Simulation summary

Task: estimate the LDA result for the (110) surface of CsInBr3 (space group Fm-3m) (16.1 Å film).
Answer: electron affinity (EA) 4.7 eV

Task: estimate the vdW-DF-C09 result for the (100) surface of CsRbCaCl4 (space group I4mm) (13.3 Å film).
Answer: electron affinity (EA) 1.0 eV

Q: What does optB88-vdW give for the Li2O (001) surface (space group P4_2/mnm, tetragonal) (4.6 Å thick film)?
A: The electron affinity (EA) is 2.5 eV.

Task: estimate the r2SCAN result for the (100) surface of Sr2Ti2As2OF2 (space group I4/mmm) (4.0 Å film).
Answer: electron affinity (EA) 3.1 eV

Q: What does PBEsol give for the ordered Rb0.5K0.5ZnP (11-20) surface (space group P-3m1, trigonal) (10.1 Å thick film)?
A: The electron affinity (EA) is 2.5 eV.

Q: What does r2SCAN+D3(BJ) give for the WTi2VO8 (100) surface (space group Cmmm, orthorhombic) (9.8 Å thick film) (remark: not the ground state)?
A: The electron affinity (EA) is 5.0 eV.

Task: estimate the HSE06 result for the SrMgSn (010) surface (space group Pnma, orthorhombic) (9.7 Å thick film).
Answer: electron affinity (EA) 2.8 eV

Task: estimate the r2SCAN+rVV10 result for C_Cl^{×} in a sheet of CoC4N2H4Cl2 (26-atom simulation cell) (remark: doubtful).
Answer: electron affinity (EA) 3.9 eV

Q: What does HLE17 give for Br substituting for Cl in a sheet of TaGaOCl4 (1 in 16)?
A: The electron affinity (EA) is 6.6 eV.

Q: What does r2SCAN give for the CsRb2MgBr5 (100) surface (space group Immm, orthorhombic) (5.2 Å thick film)?
A: The electron affinity (EA) is 1.2 eV.

Q: What does HSE06 give for the La2GaN3 (001) surface (space group C2/c, monoclinic) (5.9 Å thick film)?
A: The electron affinity (EA) is 2.0 eV.

Q: What does LDA give for the RbSrSb (101) surface (space group P4/nmm, tetragonal) (9.3 Å thick film)?
A: The electron affinity (EA) is 2.1 eV.

Q: What does SCAN give for the (001) surface of GeSiO4 (space group P21/c) (9.4 Å film)?
A: The electron affinity (EA) is 4.2 eV.

Task: estimate the r2SCAN result for the MgSO4 (100) surface (space group I-4, tetragonal) (5.2 Å thick film).
Answer: electron affinity (EA) 2.2 eV

Q: What does HSE06+D3 give for a sheet of HgB2C8N8 (space group P-3m1) (1 layer)?
A: The electron affinity (EA) is 4.2 eV.

Task: estimate the revTPSS result for a free-standing 2D crystal of CrAlSe3 (space group P2_1/m, monoclinic) (2-layer).
Answer: electron affinity (EA) 4.7 eV